With LDA, we obtain for Al_{Si} in HfSiW (Pnma) (1/8 substitution) (remark: doubtful: it includes the strain energy of another functional's geometry) a ΔE_sub of 1.22 eV.

With r2SCAN+SOC, we obtain for Pb substituting for Hf (next to 2 C and 4 N) in Hf3CN2 (P4/mmm) (1 in 24) (remark: doubtful: it includes the strain energy of another functional's geometry) a ΔE_sub of 8.03 eV.

Calculations on Ti_{Cr} in B4CrTa (P6/mmm) (1/4 substitution) with MS-B86bl (remark: doubtful: it includes the strain energy of another functional's geometry) yield a ΔE_sub of -2.17 eV.

Calculations on a substitutional boron impurity at the zinc site in chalcopyrite ZnSiAs2 (I-42d, No. 122) (1 in 8) with HSE06 (remark: doubtful: it includes the strain energy of another functional's geometry) yield a ΔE_sub of 2.72 eV.

Calculations on Ir_{Cr} in Cr2Ta (Fd-3m) (1/16 substitution) with HSE06 yield a ΔE_sub of -1.68 eV.

With r²SCAN, we obtain for Hg_{Al} in AlMo3Nb3Pt (R3) (1/4 substitution) a ΔE_sub of 1.74 eV.

Calculations on Na_{Ca} in ordered Sr0.5Ca0.5SnO3 (Pmn21) (1/4 substitution) with MACE-MPA-0 (machine-learned potential) yield a ΔE_sub of 3.89 eV.

Calculations on Nb_{Hf} in CaHfP4Y2 (P2/m) (1/4 substitution) with TM (remark: doubtful: it includes the strain energy of another functional's geometry) yield a ΔE_sub of 1.51 eV.

With r²SCAN, we obtain for Ag substituting for In (site 2 of 2) in monoclinic InVO4 (C2/m) (1 in 4) a ΔE_sub of 5.64 eV.

Calculations on Ba substituting for Rb in RbKAuSb (P21/m) (1 in 8) with LDA (remark: doubtful: it includes the strain energy of another functional's geometry) yield a ΔE_sub of -0.28 eV.

Calculations on Sc_{Ta} in Nb2RuTa2 (I4/mmm) (1/10 substitution) with r²SCAN yield a ΔE_sub of 0.12 eV.

With BEEF-vdW, we obtain for a vanadium-on-silver substitution in wurtz-stannite Ag2CdGeS4 (1/8 substitution) (remark: doubtful: it includes the strain energy of another functional's geometry) a ΔE_sub of 0.49 eV.

With HSE06, we obtain for P_{Li} in antifluorite Li2O (1/32 substitution) (remark: doubtful: it includes the strain energy of another functional's geometry) a ΔE_sub of 5.15 eV.

Calculations on Ag substituting for Zn in MgZnGa (P-6m2) (1 in 12) with PBEsol (remark: doubtful: the cell's symmetry or starting geometry may have kept it from a lower structure) yield a ΔE_sub of -0.21 eV.

Calculations on Ag_{Au} in AuBi6Pd3Sb2 (R-3) (1/4 substitution) with r²SCAN yield a ΔE_sub of 0.61 eV.

Calculations on Zn substituting for Ag (next to 3 Ag, 12 Au and 1 Sr) in SrAu8Ag3 (Cm) (1 in 9) with optPBE-vdW (remark: doubtful: it includes the strain energy of another functional's geometry) yield a ΔE_sub of 0.11 eV.

With PBEsol, we obtain for C substituting for B in MoB3 (R-3m) (1 in 24) a ΔE_sub of 1.11 eV.

With PBEsol, we obtain for Sc_{Zr} in GePd9Zr2 (P4/mmm) (1/4 substitution) a ΔE_sub of -0.28 eV.

With HSE06, we obtain for Bi_{Sn} (site 3 of 6) in ordered Si0.5Sn0.5 (Pm) (1/12 substitution) (remark: doubtful) a ΔE_sub of 0.84 eV.

With r²SCAN, we obtain for S_{N} (next to 3 Hf and 3 Zr) in Hf2N5VZr2 (R-3m) (1/20 substitution) (remark: doubtful: two programs disagree under PBEsol) a ΔE_sub of 1.12 eV.

Calculations on Gd_{Y} (6-fold site) in InN2Y3 (P63/mmc) (1/18 substitution) with r²SCAN yield a ΔE_sub of 0.35 eV.

Calculations on Hf substituting for Nb (site 3 of 3) in Ti2Nb4N3 (Cm) (1 in 12) with r²SCAN yield a ΔE_sub of -0.23 eV.

Calculations on P_{Se} (site 3 of 3) in Sb2Se3 (P21/m) (1/24 substitution) with r2SCAN-L (remark: doubtful: it includes the strain energy of another functional's geometry) yield a ΔE_sub of 1.00 eV.

Calculations on Sr_{Ba} in Ba2BiO6Ta (R-3) (1/8 substitution) with PBEsol yield a ΔE_sub of 0.15 eV.

Calculations on C_{B} (6-fold site) in B4Ir3Zr (P63/m) (1/16 substitution) with r²SCAN yield a ΔE_sub of 2.58 eV.

With PBEsol, we obtain for Au_{Hg} in HgK2Se4Sn (I-42m) (1/4 substitution) a ΔE_sub of 1.36 eV.

With PET-MAD-S 1.6 (machine-learned potential), we obtain for S_{P} in AtPSr2 (R-3m) (1/7 substitution) a ΔE_sub of -2.08 eV.

With HSE06, we obtain for Sb_{Te} in ordered GeS0.5Se0.25Te0.25 (Cc) (1/4 substitution) (remark: doubtful: it includes the strain energy of another functional's geometry) a ΔE_sub of 1.12 eV.

Calculations on Br substituting for Se (next to 4 Ca and 1 Sn) in Ca2SnSe4 (Pbam) (1 in 16) with PBEsol yield a ΔE_sub of -0.81 eV.

Calculations on Cd_{Zn} in F6K2NaZn (I4/m) (1/4 substitution) with optB86b-vdW (remark: doubtful: it includes the strain energy of another functional's geometry) yield a ΔE_sub of 1.11 eV.

Calculations on Sn_{Al} in purple plague (Al2Au) (Fm-3m) (1/16 substitution) with LDA (remark: doubtful: it includes the strain energy of another functional's geometry) yield a ΔE_sub of 0.82 eV.

Calculations on Mn_{Cu} (site 1 of 3) in AuCu6Sn5 (P-6m2) (1/18 substitution) with optB88-vdW (remark: doubtful: it includes the strain energy of another functional's geometry) yield a ΔE_sub of 0.36 eV.